DFT results

PW6B95-D3(BJ)//ωB97X-D3(BJ) gives an intermediate of the gas-phase reaction Ru(C2H5)Cp(CO)2 + Si(O)(OSiH3)2 → Ru(OSi(OSiH3)2(CH2CH3))Cp(CO)2 (singlet, in which the incoming O or N is bound to a CO's carbon; second reactant: a molecular model of a silanone, which is an Si=O; surface modeled: silica) (remark: not checked against measurements) an enthalpy at 298 K with respect to the infinitely separated reactants of -119.6 kJ/mol.
ωB97M-V//ωB97X-D3(BJ) gives an intermediate species in the vapor-phase ligand exchange of RuHF4 with BH3 producing RuH2F3 and BH2F (quartet, with both the old and the new bonds) (remark: not checked against measurements) an enthalpy at 298 K with respect to the infinitely separated reactants of -82.8 kJ/mol.